Computed values

Compound  Space group  Theory  Average volume per atom [Å3/atom]
TaNb3As2P2  #25  PET-OMat-S (machine-learned potential)  17